Computed values

Crystal	Space group	System	Theory	Result
Pt2Mo-type VNi2(001) surface	Immm, No. 71	3.8 Å thick layer	PBE	density of states within about 0.2 eV of the Fermi level 2.019 states/eV per atom
CdI2-type PtSe2	-	-	PBEsol	density of states within about 0.2 eV of the Fermi level 0.243 states/eV per atom
AlSb	Cmcm, No. 63	-	PBE+D4+SOC	density of states within about 0.2 eV of the Fermi level 0.335 states/eV per atom; mean Fermi velocity 8.291 10⁵ m/s
ordered Ga0.25Al0.75	-	(100) slab, slab thickness ca. 13 Å, Miller indices {211} referred to the underlying cubic lattice	PBEsol	density of states within about 0.2 eV of the Fermi level 0.414 states/eV per atom